formula  case  method  remark  result
electron ionization of gaseous ICl with loss of a neutral chlorine atom to leave I⁺ + 2e⁻  -  PBE0-D3(BJ)//ωB97X-D3(BJ)  not checked against measurements  thermochemical threshold Eth(0 K) 12.49 eV
W(110) (clean surface)  tetrakis(dimethylamido)hafnium adsorbed on a full inhibitor layer of benzenethiol (bound by PhSH → C6H5* + S* + ½ H2; 2.0 per nm²), surface cell area 1.48 nm²  optB88-vdW//r2SCAN+rVV10  not checked against measurements  adsorption energy for molecular (undissociated) adsorption, negative if favorable -1.12 eV
one Li atom on free-standing monolayer 1H-MoS2 with one S vacancy in the upper face, at 2% biaxial tension  -  RPBE on r2SCAN+rVV10 geometries  the same calculation in r2SCAN+rVV10 missed its lab check  Eb at the lowest-energy site, relative to the free atom (positive = bound) 2.39 eV; saddle-point energy for passing through, measured from the free-atom limit 1.97 eV; lowest-energy-site energy with respect to an adatom on the pristine monolayer -0.67 eV; transition-state energy of through-layer migration, adatom on the pristine layer as reference 3.69 eV
SiH(NMe2)3 adsorbed on Ru(0001), with a full layer of H in fcc hollows  0.99 intact molecules per nm²  r2SCAN+rVV10  -  nearest nonbonded approach of adsorbate H to surface Ru 2.61 angstrom